Computed values

At the HSE06 level, a pair made of a Lu dopant on a Hf site and a Sr dopant on a Hf site (Lu(Hf)–Sr(Hf)) in baddeleyite-type HfO2 (remark: the host may rearrange around Lu_Hf–Sr_Hf(+2)) shows a metastable charge-state transition level (+2/+1) referenced to the VBM of 0.43 eV and a metastable charge-state transition level (+2/+1) under the CBM of 5.26 eV.